Computed values

- monoclinic ZrO2 (space group P21/c), Ag on Zr's site, charge +2, spin 1/2, about C1 symmetry, nucleus: Ag with 6 O at 1.96 to 2.10 Å, part of the defect, 2.87 Å from the atom with the most spin: HSE06 (remark: transition-metal guests' couplings missed their lab check; a lower, rearranged state exists) smallest-magnitude principal value of the ¹⁰⁷Ag hyperfine tensor 2.75 MHz, ¹⁰⁷Ag A-tensor principal component (second largest in magnitude) 3.14 MHz, largest-magnitude principal value of the ¹⁰⁷Ag hyperfine tensor 3.42 MHz, A_iso,cp(¹⁰⁷Ag) 0.02 MHz
- Ga2O3 in the amorphous phase, Ga atom (neighbours O at 1.89 and 1.92 Å; H at 1.58 Å; nearest metal Ga at 3.03 Å; 1.2 Å from the defect) with the most spin in its sphere at an O vacancy with one H 2.1 Å away (charge 0; as H on metal; the missing O was bonded to 2 Ga; the metals nearest to the vacant site are Ga at 1.2 Å, Ga at 2.2 Å, Ga at 3.2 Å, Ga at 3.5 Å and Ga at 3.5 Å): HSE06 on r2SCAN geometries (remark: a learned potential made the glass; this form is never the stable one in HSE06) l = 0 component of the spin population in the atom's PAW augmentation sphere 0.080 electrons, p-orbital spin population in the atom's PAW sphere 0.157 electrons, local d spin magnetization in the PAW sphere 0.007 electrons
- clean CoSi2(111) surface with Si–Co–Si trilayer termination, surface Co atom (bonded to H and 7 Si, and to C of the adsorbate; 0.4 Å below the adsorbate-free surface's top heavy atom) beside reacted InMe3 (split into CH3In (on Co and Si), CH3 (on Co and Si) and CH3 (on Si)), coverage 0.91 per nm²: r2SCAN+rVV10 (remark: other products may be lower) bond length d(Co-H) 1.82 Å, shortest Co–Si bond length 2.22 Å, maximum Co–Si bond length 2.43 Å, Co–C(ads) bond length 2.30 Å
- a rearranged form of α-cristobalite SiO2(101) with NH2, after adsorbing 1.2 HCl per nm², 1.63 nm² cell: HSE06//r2SCAN+rVV10 (remark: the surface is metastable, as it has a lower form) vacuum potential energy step change from the unmodified surface, relative to the deep-slab potential 1.10 eV
- C substituting for N in a stack of a-HfO2 and a-SiO2 between TiN(001) electrodes, with 1.7 extra O per nm², in the electrode's outer plane at interface 1 (with the amorphous HfO2), at a site bonded to 5 Ti, 8.6×10¹³ per cm²: r²SCAN (remark: one site in one model) shortest bond distance from the C atom, to a neighboring Ti 2.050 Å, charge state of the C atom by Bader charge partitioning -1.75 e
- individual Zr atom on the (211) surface of W: transition-state theory on RPBE with PBEsol's prefactor (remark: the same calculation in r2SCAN+rVV10 missed its lab check on barriers; the prefactor is assumed, and may be tenfold off) single-path rate of place exchange between adatom and surface atom at 25 °C 2e-24 s⁻¹, single-path rate of place exchange between adatom and surface atom at 100 °C 3.7e-17 s⁻¹, single-path rate of place exchange between adatom and surface atom at 250 °C 6.9e-09 s⁻¹, single-path rate of place exchange between adatom and surface atom at 400 °C 0.00027 s⁻¹
- 2H-WSe2:Re (P63/mmc, [Re] = 3.2×10²⁰ cm⁻³, 2% of W sites), bulk layered crystal, periodic array of neutral dopants, at the undoped r2SCAN+rVV10 lattice, site symmetry mm2, no spin-orbit coupling: TASK on r2SCAN+rVV10 geometries (remark: not checked against measurements; another form is close in energy, and other methods may prefer it) net magnetic moment per dopant 1 Bohr magnetons, local magnetic moment of Re 0.54 Bohr magnetons, magnetic moment on the atoms neighboring Re 0.04 Bohr magnetons
- initially bare rutile SnO2(110), after replacing 7.0 O per nm² by 2 F each, reaction O(surface) + 2 HF(g) → 2 F(surface) + H2O(g), 1.29 nm² cell: (RPA+rSE)@PBEsol//r2SCAN+rVV10 (remark: not checked against measurements; a rebuilt layer, which a real surface needn't reach; sensitive to the slab's thickness) average reaction energy from zero to this coverage -1.21 eV
- hexagonal gallium nitride, complex formed by an O-on-N substitution and the N vacancy, net spin 0 μB at charge +2 and 1 μB at charge +1, in a metastable form at charge +2: HISS (remark: the pair isn't bound at some charges; this method missed its lab check) (+2/+1) double donor level above the valence band 2.95 eV, (+2/+1) double donor level below the conduction band 1.10 eV
- Bi diffusion along the Rh(111)/O-terminated α-quartz SiO2(0001) coincidence interface, matched at 13:4 surface cells, rotated by 13.9°, SiO2 strained by -1.5% and -1.5%: PBEsol (remark: the same calculation in r2SCAN missed its lab check; an idealized interface) relative energy of substitutional Bi, referenced to the most stable Bi state there 0.01 eV, relative stability of the Bi_Rh–V_Rh pair (energy above the most stable Bi state there) 0.00 eV
- diamond cubic silicon, substitutional Be, charge -1, spin 1/2, about Cs symmetry, nucleus: Si with 4 Si at 2.36 to 2.37 Å, 3.91 Å from the atom with the most spin: DD-PBE0 on HSE06 geometries (remark: probably depends on the cell's size; the isotropic part lacks core polarization) isotropic part of the ²⁹Si hyperfine tensor -4.96 MHz, anisotropic HF interaction constant b for ²⁹Si (defined by A∥ = a + 2b) -3.46 MHz
- the reaction MoOF4* → MoOF3* + F* on Mo(110) precovered with 7.1 CH3 per nm², 1.12 nm² cell: r2SCAN+rVV10//rev-vdW-DF2 (remark: the same calculation in rev-vdW-DF2 missed its lab check on clean surfaces' barriers; the barrier may be too high, as the path starts above the reactants' lowest state; the layer rearranges into a higher form than its reference, and a lower one may exist; any barrier to entering the layer is left out) Ea,app (from the gas-phase reactant) -2.08 eV
- SiCl3N(CH3)2* → N(CH3)2* + SiCl3* on the Si-terminated HfSi(210) surface (b < c < a): rev-vdW-DF2 (remark: this method missed its lab check; only an estimate, as no saddle converged; further bonds break past the saddle) forward activation barrier from the adsorbed reactant 0.00 eV, Ea,app (from the gas-phase reactant) -0.92 eV
- reaction SiCH3* + H* → CH4* + Si* on Ni/Si-terminated NiSi(010) (axes b < a < c): r2SCAN+rVV10//rev-vdW-DF2 (remark: not checked against measurements) reaction energy with each species adsorbed separately 0.74 eV
- Al(CH3CH(CH2)CH3)(EtCp) adsorbed on Al-terminated Ni2Al3(10-11): rev-vdW-DF2 (remark: an adsorbate's ring lies on the surface, and has nearly left its metal) ΔΦ upon adsorption (1 adsorbate per 1.93 nm²) -0.19 eV, highest harmonic vibrational frequency of the adsorbate 3008 1/cm
- bilayer of GaSe-type Ga2SSe (Se-Ga-Ga-S from the bottom) on PtSe2 in AbC BccB stacking, sites lettered from the bottom, anions in capitals, strained to a common lattice: rev-vdW-DF2 (remark: not checked against measurements) vacuum-aligned VBM (upper-side vacuum) -5.809 eV, E_CBM − E_vac (top side) -4.642 eV
- t-phase Hf0.25Zr0.75O2 (space group P42/nmc) with 3.12 cation% Ti, stress-free, one quasi-random Zr24Hf7TiO64 cell: r2SCAN+rVV10 (remark: not checked against measurements) smallest pseudocubic lattice constant 5.068 Å, median of the three pseudocubic lattice parameters 5.069 Å, longest pseudocubic lattice constant 5.195 Å
- unfunctionalized RuAl(110), ordered monolayer of the carboxylic acid C9H18O2 (R-COOH → RCOO* + ½ H2, R = octyl), 3.19 molecules per nm², 2 per cell: rev-vdW-DF2 (remark: this kind of calculation missed its lab check; r2SCAN+rVV10's magnetism here may be an artefact; such tilts were far too large) average tail tilt angle from the surface normal 56.5 °
- Si dangling bond backed by two O and one Si near the SiO2/Si(110) interface, 1.4 Å into the amorphous SiO2 from interface 1, total charge -1, reaction: Si-H → H in one of that atom's back bonds: r²SCAN (remark: one path at one site in one model; the bonds that change differ from those named; only H's modes are counted; the same calculation in HSE06 missed its lab check) ZPE(TS) − ZPE(initial state), H isotope -0.079 eV, zero-point energy of the transition state minus that of the reactant state, with deuterium -0.056 eV, ZPE correction to the reverse activation energy (H) -0.060 eV, ZPVE correction to the reverse reaction barrier with D -0.042 eV, ZPE(final state) − ZPE(initial state), H isotope -0.019 eV, reaction ZPE change, products minus reactants, with D -0.014 eV
- amorphous In-Ga oxide (In:Ga = 1:2), In atom (bonded to 5 O; 2.50 Å from the defect) at interstitial H (charge -1; as H on metal; nearest metals Ga at 1.6 Å, In at 2.5 Å, Ga at 2.7 Å, Ga at 2.8 Å and In at 3.5 Å): r²SCAN (remark: not checked against measurements; a learned potential made the glass; usually not the lowest form at this charge; includes a lasting rearrangement of the glass; without the cell's charged background, about 0.2 eV higher per unit of positive charge; with the core hole its sign may differ) initial-state contribution to the In 1s binding energy shift from the average over In atoms in the defect-free film -0.31 eV, initial-state In 1s core-level binding energy shift relative to the same atom in the defect-free structure 0.14 eV
- SiH2Cl2* → SiH2Cl* + Cl* step on NbSi2(10-12) with Si termination and 9.1 Cl per nm² preadsorbed, 1.53 nm² cell: rev-vdW-DF2 (remark: not checked against measurements; the surface itself rearranges; the layer rearranges into a lower form than its reference; an adsorbed state may be short-lived; it may split as it lands; the layer rearranges into a higher form than its reference, and a lower one may exist; the layer has a lower arrangement that the search missed; the search may have missed a lower arrangement of the layer; may include a further rebuilding of the surface) reaction energy with each species adsorbed separately 0.11 eV
- HfZrO4 (space group Pc), Ag on Hf's site, net spin 1 μB at charge -2 and 0 μB at charge -3: r²SCAN (remark: this method missed its lab check) (-2/-3) triple acceptor level above the valence band 2.22 eV, (-2/-3) triple acceptor level below the conduction band 2.25 eV
- amorphous multicomponent oxide with In, Ga and Zn cations in a mole ratio of 5:1:6, O vacancy holding one H (charge 0; as H on metal; the missing O was bonded to 2 In and 2 Zn; nearest metals Zn at 1.9 Å, In at 2.0 Å, In at 2.0 Å, Zn at 2.3 Å and Zn at 3.1 Å): HSE06 on r2SCAN geometries (remark: not checked against measurements; a learned potential made the glass; it may ionize in a larger cell; this form is never the stable one in HSE06) RMS field spread σB of the whole In, Ga and H EPR hyperfine pattern about its center of gravity 273.5 mT, standard deviation of the full EPR spectrum due to In, Ga and H hyperfine splittings excluding the largest-contributing nucleus 36.0 mT, spin participation ratio (as a fraction of a cell of about 160 atoms) 0.060
- bare β-Si3N4(0001), surface N atom (bonded to 2 Si, and to C of the adsorbate; 0.3 Å below the adsorbate-free surface's top heavy atom) beside reacted Pt(MeCp)Me3 (split into C9H15Pt (on N and Si) and H (on N)), coverage 0.67 per nm²: HSE06 ΔSCF on r2SCAN+rVV10 geometries (remark: its lab check passed, but had no case like this; the surface is metastable, as it has a lower form; other products may be lower) N 1s BE (vs. E_vac of the adsorbate-free surface, one-point calibration to experiment) 403.28 eV, ΔBE(N 1s) vs. the substrate peak 0.62 eV